DFT results

CCCHCH(O)O/W(110) adsorption system
functional: rev-vdW-DF2
closest C(ads)–W(surf) contact: 2.02 angstrom
closest O(ads)–W(surf) contact: 2.13 angstrom
maximum C-C bond length within the adsorbate: 1.50 angstrom
longest C–H bond in the adsorbed species: 1.10 angstrom
longest C–O bond in the adsorbed species: 1.47 angstrom